Computed values

Formula & System & Theory & Remark & Change from the bulk in the spacing between cation layers 1 and 2 (counted from the surface, mean of both faces) [%] & Change from the bulk in the spacing between cation layers 2 and 3 (counted from the surface, mean of both faces) [%] & Change from the bulk in the spacing between cation layers 3 and 4 (counted from the surface, mean of both faces) [%] & Change from the bulk in the spacing between cation layers 4 and 5 (counted from the surface, mean of both faces) [%] & Change from the bulk in the spacing between cation layers 5 and 6 (counted from the surface, mean of both faces) [%] \\
\hline
free-standing wz-AlN(11$\bar{2}$0) (bulk space group P6_3mc, thickness of 10 cation layers) & 27 Å² surface cell, 4 H$_2$O added to each of the top and bottom faces & r2SCAN+rVV10 & not checked against measurements & 2.2 & -1.1 & 0.6 & -0.3 & 0.3 \\